DFT results

compound; symmetry; functional; electron effective mass me* along the a direction [m_0]; electron effective mass along c [m_0]; electron m* (∥ b) [m_0]
NaCd2Cl5; Cmcm; r2SCAN+rVV10; 0.38; 0.43; 0.63